First-principles data

CaYAs2 [R-3m] was studied in r2SCAN, where its formation energy equals -1.41 eV per atom.
LuFe₂B₂ [I4/mmm] (NM calculation) was studied in r2SCAN, where its formation energy equals -0.27 eV per atom.
ZrNbTe2 [P-6m2] was studied in r2SCAN+rVV10, where its formation energy equals -0.62 eV per atom.
Within r2SCAN, Rb₂CdZnP₂ [Pmm2] is found to have a formation energy of -0.49 eV per atom.